Simulation summary

Hf6ZnAs2 [P-62m] by r²SCAN -> avg. Im ε_inter for λ from 800 to 2500 nm 26
ThZrGe2O8 [I-4m2] by r²SCAN -> formation energy per atom -2.85 eV atom⁻¹
FeTaSe3 [Cmc21] by r²SCAN+rVV10 -> Fermi-level density of states 0.15 per eV per atom
SrMgCuSi2 [I-4m2] by r²SCAN -> average QTAIM atomic volume of Sr 18.3 Å³, average QTAIM atomic volume of Mg 6.3 Å³, average QTAIM atomic volume of Cu 18.5 Å³, average QTAIM atomic volume of Si 27.6 Å³
Sr2GaSnP [P21/m] by r²SCAN+rVV10 -> Fermi-level density of states 0.030 per eV per atom
La2ScMg [P4mm] by r²SCAN -> n(La 5d) per atom summed over filled states 2.5, occupied La 5d band center relative to the Fermi level -0.97 eV, n(La 4f) per atom summed over filled states 0.1, occupied La 4f band center relative to the Fermi level -0.59 eV, n(Sc 3d) per atom summed over filled states 1.8, occupied Sc 3d band center relative to the Fermi level -0.81 eV
Dy2Al3Ge4 [Cmce] by r²SCAN -> ε2 at 3 eV excluding the intraband (Drude) term 24, ε2 at 5 eV excluding the intraband (Drude) term 8.2
C2H4Cl2HgN4 [P21/c] by r²SCAN+rVV10 -> formation energy per atom -0.18 eV atom⁻¹